DFT results

| formula | symmetry | system | theory | remark | result |
|---|---|---|---|---|---|
| monoclinic Ag3O4 (silver(II,III) oxide) | #14 | (010) surface plane, 4.6 Å film | DFT-LDA | doubtful: it includes the strain energy of another functional's geometry | surface energy 1.30 J/m² |
| orthorhombic ZnHgCdTe3 | #44 | (010) surface plane, 6.7 Å film | HSE06@PBE | - | ionization potential 5.48 eV |
| monoclinic HfTiO4 (hafnium titanate) | #5 | (100) surface plane, 7.3 Å film | DFT (PBEsol) | - | mean distance to the nearest neighbour 1.874 Å; distance between the film's outermost nuclei 6.666 Å; shortest distance between two atoms 1.791 Å |
| rutile germania | #136 | (100) surface plane, 11.1 Å film | HSE06@PBE | - | ionization potential 9.76 eV |